First-principles data

Within vdW-DF2, magnesium hexafluorostannate in P312, #149 is found to have a bulk modulus B of 50 GPa.

AsCaHZn in R-3m, #166 was studied in PBEsol, where its bulk modulus B equals 60 GPa.

Within PBEsol, Pd3Y2Zn in R-3m, #166 is found to have a bulk modulus B of 122 GPa.

Ge4Ni2TiZr in P4mm, #99 was studied in MACE-MPA-0 (machine-learned potential), where its bulk modulus B equals 118 GPa.

Within PBEsol, ScTa2Ru3 in P4/mmm is found to have a bulk modulus B of 223 GPa.

Within PET-OMAD-S (machine-learned potential), Al2CuV in P4/mmm, #123 is found to have a bulk modulus B of 130 GPa.

Within PET-OMat-S (machine-learned potential), Ag4Mg2InGa in P4/mmm is found to have a bulk modulus B of 69 GPa.

Ge9Si in R3m, #160 was studied in LDA, where its bulk modulus B equals 76 GPa.

AgZnInSe3 in Cm was studied in PBEsol, where its bulk modulus B equals 57 GPa.

Within PET-MAD-S 1.6 (machine-learned potential), Al5As2PSb2 in R3m, #160 is found to have a bulk modulus B of 62 GPa.

AsBrCl5MgRb in P1, #1 was studied in PET-OMat-S (machine-learned potential), where its bulk modulus B equals 15 GPa.

BrCl3F4KRb3 in Amm2, #38 was studied in SevenNet-l3i5 (machine-learned potential), where its bulk modulus B equals 16 GPa.

Within PET-MAD-S 1.6 (machine-learned potential), Cl2HK in R-3m, #166 is found to have a bulk modulus B of 13 GPa.

Li2S2Se2SnZn in C2, #5 was studied in PBEsol, where its bulk modulus B equals 41 GPa.

Within MACE-MPA-0 (machine-learned potential), K2YO6Br in Fm-3m is found to have a bulk modulus B of 103 GPa.

As2Ga7P5 in R3m, #160 was studied in PBEsol, where its bulk modulus B equals 80 GPa.